Computed values

With LAK on r²SCAN geometries, we obtain for an O atom (bonded to 1 In and 2 Ga at 1.88 to 2.14 Å) in a-In-Ga-O (cation ratio In:Ga = 1:5) (undefected host, quenched structure no. 7) (remark: such values missed their lab check; a learned potential made the glass) a quadrupole coupling C_Q of ¹⁷O of 4.36 MHz. With HSE06 on r²SCAN geometries, we obtain for an O atom (bonded to 1 In and 3 Zn; 2.61 Å from the defect) at interstitial H (charge +1; as a hydroxyl; nearest metals Zn at 2.4 Å, Zn at 2.4 Å, Zn at 2.5 Å, Zn at 2.8 Å and Zn at 2.8 Å) in a-In-Zn-O (cation ratio In:Zn = 1:5) (remark: such values missed their lab check; a learned potential made the glass) a quadrupole coupling C_Q of ¹⁷O of -2.49 MHz.